Calculated properties

beta-trisilicon tetranitride, titanium–vacancy defect pair (Ti_Si–V_N), 3-coordinate N site, mean N–Si bond length 1.74 Å, spin-only moments 1 μB (charge -2) and 2 μB (charge -3) by DFT-r2SCAN (remark: the spin is unsure; such values missed their lab check) → emission FWHM at 0 K for hole capture in charge state -3 0.53 eV
sapphire (aluminum(III) oxide), gallium–yttrium defect pair (Ga_Al–Y_Al), charge -1, spin 1/2, about C1 symmetry, nucleus: O with 3 Al at 1.83 to 1.97 Å and 1 Ga at 1.88 Å, 1.88 Å from the atom with the most spin by r2SCAN on HSE06 geometries (remark: this charge is never the stable one) → electric quadrupole interaction constant eQV_zz/h of O-17 2.30 MHz, spin-up minus spin-down electron count in the atom's Voronoi cell 0.035 electrons
non-crystalline In–Ga–Zn oxide with [In]:[Ga]:[Zn] = 2:1:1, Zn atom (bonded to 4 O; 3.65 Å from the defect) at an O vacancy (charge 0; the missing O was bonded to 2 In, 1 Ga and 1 Zn; nearest metals Ga at 2.2 Å, Zn at 2.2 Å, In at 2.3 Å, In at 2.6 Å and In at 3.0 Å) by DFT-r2SCAN (remark: such values missed their lab check; a learned potential made the glass; includes a lasting rearrangement of the glass) → zinc-67 quadrupolar coupling C_Q 26.2 MHz, η (EFG) 0.46
orthorhombic tritantalum pentanitride, selenium substitutional on nitrogen, site 8f (3 × Ta, mean bond length 2.01 Å) by DFT-HSE06 (remark: an unsure finite-size correction; this method missed its lab check) → (+5/+3) defect level above the top of the valence band 0.69 eV, (+5/+3) defect level below the bottom of the conduction band 1.58 eV
α-cristobalite SiO2(101) with a single-silanol density of 4.9 nm⁻², reaction O-GaMe2* + MeNH2 → O-GaMe(NHMe)* + CH4 (co-reactant's ligand exchange; following O-H* + GaMe3 → O-GaMe2* + CH4; the grafted Ga is bonded to one O and one OH of the surface), 1.63 nm² supercell by rev-vdW-DF2//r2SCAN+rVV10 (remark: not checked against measurements; includes a rearrangement of the surface) → reactant adsorption energy (negative if bound) -1.14 eV
bare Al(111), surface Al atom (bonded to 9 Al, and to O of the adsorbate; 0.1 Å above the adsorbate-free surface's top heavy atom; one of 2 alike) beside reacted CO2 (split into O (on Al) and CO (on Al)), coverage 0.91 per nm² by r2SCAN on r2SCAN+rVV10 geometries (remark: other products may be lower) → ground-state Bader charge of Al 0.69 e, Bader charge on core-ionised Al, counting the hole's positive charge -0.51 e
clean Ni(111) single-crystal surface, ordered monolayer of the alkyne C12H5F17 (R-C≡CH → RCC* + ½ H2, R = 1H,1H,2H,2H-perfluorodecyl), molecules packed at 2.4 per nm², 1 to a cell by rev-vdW-DF2 → number of gauche dihedrals in the tail chains 0 per cell, average number of bonds to the surface 6 per molecule, average adsorbate–substrate bond length d(C–Ni) 1.98 Å
the gas-phase protolysis Nb((CH3)3CN)(N(CH3)2)3 + (CH3)3CNH2 → Nb((CH3)3CNH)((CH3)3CN)(N(CH3)2)2 + HN(CH3)2 by ωB97M-V//ωB97X-D3(BJ) (remark: this method missed its lab check on activation energies) → activation enthalpy ΔH‡ at 298 K for the singlet pathway from isolated reactants 14.1 kJ mol⁻¹
gaseous RuO3, name: ruthenium trioxide by binary-encounter-Bethe (BEB) theory on G0W0 levels//ωB97X-D3(BJ) (remark: not checked against measurements) → peak total electron-impact ionisation cross-section 8.84 Å², electron energy at which the ionization cross section peaks 97 eV
carbon in Fd-3m, substitutional yttrium atom, charge 0, spin 1/2, about Cs symmetry, nucleus: C with 4 C at 1.51 to 1.56 Å, 2.19 Å from the atom with the most spin, mean of 2 alike by DD-PBE0 on HSE06 geometries → isotropic HFCC for ¹³C 28.2 MHz, dipolar part of the ¹³C hyperfine interaction, (A∥ − A_iso)/2 2.91 MHz, spin-up minus spin-down electron count in the atom's Voronoi cell 0.025 electrons
borosilicate glass with four B to 15 Si (modelled as Si30B8O72), one HF molecule by r2SCAN on r2SCAN+rVV10 geometries (remark: not checked against measurements; the glass is a bond-switching model) → incorporation energy at the lowest-energy site (relative to the isolated gas species, negative if bound, median of 5 supercells) -0.44 eV
zirconium(IV) oxide in P21/c, baddeleyite structure, a < b < c, β = 99°, (011)[100] shear, all other stress components relaxed by RPBE → true shear stress at a shear strain of 1.4% 1.17 GPa, true shear stress at a shear strain of 3.5% 2.81 GPa, true shear stress at a shear strain of 7% 5.08 GPa, true shear stress at a shear strain of 8.8% 5.70 GPa, true shear stress at a shear strain of 9.3% 5.75 GPa, true shear stress at a shear strain of 10.5% 5.55 GPa
an isolated pair of neutral Ta and Hg atoms, lowest electronic state found, classical scattering by the repulsive part of the potential, by centre-of-mass energy by scalar-relativistic CCSD(T) (remark: not checked against measurements; less sure, as one determinant describes the pair poorly) → σMT(E = 100 eV) 5.68 Å², σMT(E = 300 eV) 3.73 Å²
a-InGaO (In:Ga = 1:5), Ga atom (bonded to 4 O; 3.39 Å from the defect) at an O vacancy holding one H (charge -1; as H on metal; the missing O was bonded to 1 In and 2 Ga; nearest metals In at 1.8 Å, Ga at 2.0 Å, Ga at 2.2 Å, Ga at 3.3 Å and Ga at 3.5 Å) by DFT-r2SCAN (remark: such values missed their lab check; a learned potential made the glass; metals trap two of the electrons, and in HSE06 such forms are almost never as stable as charge +1) → ⁷¹Ga quadrupole coupling C_Q (eQV_zz/h) 22.0 MHz, η (EFG) 0.79
polar o-HfO2 with 6.25% of the cations replaced by La and 1.56% of the O sites left vacant as compensation, uniform switching through the tetragonal structure, (111) film, ε_biax = +1%, one quasirandom Hf30La2O63 cell by r2SCAN+rVV10 → mean anion displacement relative to the cations 0.511 Å, Z* of an anion averaged over its travel -1.93 e
zinc-blende ZnS in F-43m, interstitial fluorine, each chemical potential set to the energy per atom of the pure element by r2SCAN with HSE06 band edges (remark: a lower state may be missing; not checked against measurements) → formation energy (EF = Eg/2) -1.91 eV, favoured charge state with the Fermi energy at the middle of the band gap -1 e
reaction SiH3CH3* → CH3* + SiH3* on Ni/Si-terminated NiSi(111) precovered with 1.9 dmap per nm², 1.54 nm² cell, dmap: 1-dimethylamino-2-propoxide by optB88-vdW//rev-vdW-DF2 (remark: the same calculation in rev-vdW-DF2 missed its lab check on clean surfaces' barriers; the layer has a lower arrangement that the search missed; a lower path, on which other bonds change too, may exist; the clean surface was searched harder than the layer; the clean surface's cell may differ in width) → transition-state energy relative to that on the clean surface, both referenced to the gas phase 0.48 eV
HfF4 surface with (-111) orientation, reaction Hf* + 4 F* + 3 H2(g) → Hf vacancy + HfH3F(g) + 3 HF(g) at a top Hf atom (originally bonded to 6 F), 1.78 nm² surface cell by r2SCAN+rVV10 (remark: this method missed its lab check on which materials etch) → total reaction energy per atom removed 9.95 eV
non-crystalline In–Ga–Zn oxide with [In]:[Ga]:[Zn] = 2:1:3, Zn atom (neighbours O at 1.97, 1.99 and 2.06 Å; H at 1.63 Å; nearest metal Zn at 2.81 Å; 1.63 Å from the defect) at interstitial H (charge -1; as H on metal; nearest metals Zn at 1.6 Å, Zn at 1.7 Å, Zn at 2.8 Å, Zn at 2.8 Å and Ga at 3.0 Å) by HSE06 ΔSCF on r2SCAN geometries (remark: not checked against measurements; a learned potential made the glass; usually not the lowest form at this charge; without the cell's charged background, about 0.2 eV higher per unit of positive charge) → Zn 2p core-level shift (CLS) from the mean Zn binding energy in the pristine film 0.16 eV
adsorbate-free RuO2(110), ordered monolayer of the amine C4H11N (R-NH2 → RNH2*, R = butyl), molecules packed at 3.4 per nm², 2 to a cell by rev-vdW-DF2 (remark: not checked against measurements; r2SCAN+rVV10's magnetism here may be an artefact) → WF of the uncoated surface 5.68 eV
a-GaZnO (Ga:Zn = 1:5), Zn atom (bonded to 4 O; 3.24 Å from the defect) at interstitial H (charge -1; as a hydroxyl; nearest metals Zn at 2.3 Å, Zn at 2.4 Å, Zn at 2.6 Å, Ga at 2.6 Å and Zn at 2.6 Å) by HSE06 on r2SCAN geometries (remark: such values missed their lab check; a learned potential made the glass; metals trap two of the electrons, and in HSE06 such forms are almost never as stable as charge +1; includes a lasting rearrangement of the glass) → zinc-67 quadrupolar coupling C_Q 15.6 MHz
gallium mononitride, beryllium–tin defect pair (Be_Ga–Sn_Ga), charge 0, atom: Be with 4 N at 1.79 to 1.86 Å, part of the defect by r2SCAN ΔSCF (remark: such values missed their lab check, which had only other elements; functionals differ on Be's initial-state shifts) → Be 1s initial-state CLS vs. Be_Ga (q = -1) 0.43 eV, final-state screening term in ΔEB(Be 1s) relative to Be_Ga(q = -1) 0.02 eV
Ni3Al in Pm-3m, L12 structure, in tension along [100], other stresses relaxed by DFT-PBEsol → true stress at 1% tensile strain 1.54 GPa, true stress at 2.5% tensile strain 3.81 GPa, true stress at 5% tensile strain 7.93 GPa, true stress at 7.5% tensile strain 12.1 GPa, true stress at 10% tensile strain 16.4 GPa
elementary step SiH4* → SiH3* + H* on the Si termination of NbSi2(10-12) at 6.5 nm⁻² Br precoverage, surface cell area 1.53 nm² by optB88-vdW//rev-vdW-DF2 (remark: not checked against measurements; the surface itself rearranges) → reaction energy E_rxn, non-interacting separate adsorbates 0.02 eV
amorphous SiC:H with a hydrogen content of 42 at.% (simulation cell Si40C44H60), reaction Si-CH3 + CH3OH → Si-OCH3 + CH4 of one molecule with one Si-CH3 bond, at one 1.89 Å Si–C bond chosen for a low-energy product, with the attacked Si bonded to 4 C and the leaving C bonded to 3 H and 1 Si at 104°, 109° and 122° to the bond by r2SCAN+rVV10 (remark: the glass is a bond-switching model) → ZPE correction to the energy of the unreacted molecule next to the bond (relative to the free gas and bare glass) 0.07 eV, ZPE of the transition state minus that of the free gas and the empty glass -0.04 eV, change in zero-point energy on reaction, from the free gas and the empty glass to the reacted glass and the free by-product -0.02 eV
HfZrO4 in Pc, S on O's site, on the O site with 2 Hf + 1 Zr neighbours at a mean 2.11 Å, net spin 0 μB at charge +2 and 1 μB at charge +1, in a metastable form at charge +1 by DD-r2SCAN (remark: a lower electronic state was found; one charge is never the lowest (negative U); such values missed their lab check) → energy released on relaxing charge state +2 from the equilibrium geometry of charge state +1 to its own 2.68 eV, energy released on relaxing charge state +1 from the equilibrium geometry of charge state +2 to its own 2.93 eV
amorphous In-Zn oxide (In:Zn = 5:1), O atom (bonded to 4 In; 3.15 Å from the defect) (the higher in coupling of 2 such) at an O vacancy (charge 0; the missing O was bonded to 3 In and 1 Zn; nearest metals In at 2.1 Å, Zn at 2.1 Å, In at 2.1 Å, In at 2.4 Å and In at 3.8 Å) by DFT-r2SCAN (remark: such values missed their lab check; a learned potential made the glass; it may ionize in a larger cell) → C_Q(¹⁷O) 1.67 MHz, η (EFG) 0.37
non-crystalline In–Ga–Zn oxide with [In]:[Ga]:[Zn] = 1:1:2, O atom (bonded to 2 In and 1 Ga at 1.84 to 2.15 Å), defect-free, melt-quenched sample 8 by HSE06 on r2SCAN geometries (remark: such values missed their lab check; a learned potential made the glass) → C_Q(¹⁷O) 4.69 MHz
gallium monoarsenide, beryllium–vacancy defect pair (Be_Ga–V_As), μ_tot(q = -1) = 1 μB, μ_tot(q = -2) = 0 μB by DD-r2SCAN (remark: one charge is never the lowest (negative U); the pair isn't bound at some charges; such values missed their lab check) → energy released on relaxing charge state -1 from the equilibrium geometry of charge state -2 to its own 0.41 eV, energy released on relaxing charge state -2 from the equilibrium geometry of charge state -1 to its own 0.52 eV
Sn-doped Σ7 (321)[-111] symmetric tilt grain boundary of bcc Mo, on Mo sites, solute coverage 2.69 atoms/nm² by DFT-r2SCAN → nearest-neighbor Sn-Mo distance (shortest) 2.77 Å, Sn solute Bader net charge -0.18 e, dilation normal to the GB plane relative to the clean GB 0.12 Å
a bilayer of GaSe-type Ga2SSe (Se-Ga-Ga-S from the bottom) on SnS2 in AbC AccA stacking, sites lettered from the bottom, anions in capitals, strained to a common lattice by HSE06 on r2SCAN+rVV10 geometries (remark: not checked against measurements) → calculated energy gap 1.5 eV
uncovered (111) face of rhodium, gain peak (mostly the C-H stretch of CH bonded to two C and Ru) in the infrared difference spectrum (after less before, reacting groups only, field normal to the surface, 20 cm-1 line width) of the step RuCp2 → Ru(C5H5)* + C5H5*, cell area 1.0 nm² by r2SCAN+rVV10 (remark: such values missed their lab check in r2SCAN+rVV10; the product may have lower forms) → harmonic vibrational wavenumber ν̃ 3239 1/cm